Within PBEsol+DMFT, MnIrZn4 (C2/m, No. 12) (+1.5% strain along [100], no Poisson relaxation) is found to have a highest long-lived on-site d-electron moment in the paramagnetic (PM) phase of 3.358 Bohr magnetons and a largest instantaneous d-shell magnetic moment of 3.503 Bohr magnetons.

Within PBEsol+DMFT, Mg8TiSi3S16 (Pm, No. 6) is found to have a highest long-lived on-site d-electron moment in the paramagnetic (PM) phase of 0.040 Bohr magnetons and a largest instantaneous d-shell magnetic moment of 1.429 Bohr magnetons.

Within PBEsol+DMFT, MnAu2Al (Pmmm) is found to have a highest long-lived on-site d-electron moment in the paramagnetic (PM) phase of 3.611 Bohr magnetons and a largest instantaneous d-shell magnetic moment of 3.728 Bohr magnetons.

Within PBEsol+DMFT, CrPt6Cu (Fm-3m) (at 6 GPa) is found to have a highest long-lived on-site d-electron moment in the paramagnetic (PM) phase of 3.283 Bohr magnetons and a largest instantaneous d-shell magnetic moment of 3.585 Bohr magnetons.